trigonal TiTaN (P3m1), C dopant on a N site (C_N), 1 in every 9 substituted; r2SCAN; a 3.031 Å; lattice parameter c 4.843 Å; mean distance between the dopant and its 6 nearest neighbours 2.140 Å; atomic volume change ΔΩ/Ω_0 0.421 %
cubic UNi4Zn (F-43m), Li dopant on a Zn site (Li_Zn), 1 in every 4 substituted; r2SCAN+SOC; DOS within ~0.4 eV of E_F 1.202 states/eV per atom
orthorhombic InBr2 (indium dibromide) (Pnna), (001) facet, 15.5 Å thick layer; MS1; calculated minimum direct energy gap 3.054 eV
orthorhombic ZnSnCSe (I212121); r2SCAN; DOS within ~0.4 eV of E_F 0.026 states/eV per atom
cubic CaYPt2(110) (Fm-3m), 12.1 Å thick layer; optB88-vdW (remark: doubtful); DOS within ~0.2 eV of E_F 0.556 states/eV per atom
orthorhombic Fe4Co3PtNi2 (Amm2); PBEsol; compression modulus 205 GPa
trigonal La9Al3O2 (P-3m1), F dopant on an O site (F_O), 1 in every 4 substituted; optPBE-vdW; DOS within ~0.4 eV of E_F 1.016 states/eV per atom
orthorhombic Ga3Al2P5(010) (Imm2), 9.6 Å thick layer; PBEsol; surface energy 0.9 J/m2
orthorhombic Ti2MoGe6(001) (C222), 20.1 Å thick layer; HSE06; work function 4.0 eV
In3Al2P3Sb2 (R3m), (11-20) surface, 8.4 Å film; HSEsol; electron affinity (EA) 3.8 eV
Pd3Au8 (C2/m), (100) surface, 8.6 Å film; PBEsol; calculated E_g 0.0 eV
orthorhombic Nb3W6Ta2Mo (Immm); PBEsol; ΔE_f -0.1 eV atom⁻¹
orthorhombic ScCoP (Pnma); HISS; calculated E_g 0.0 eV
tetragonal Zr2AuAg (I4/mmm); WC; DOS within ~0.2 eV of E_F 1.045 states/eV per atom; ⟨v_F⟩ 4.949 10⁵ m/s
orthorhombic Cu9AlIn2 (Immm); PBEsol; mean bond length at the In site for 8-fold coordination 2.631 Å
cubic RuSe2 (ruthenium diselenide) (Pa-3), (001) facet, 12.0 Å thick layer; AM05; electron affinity (EA) 4.2 eV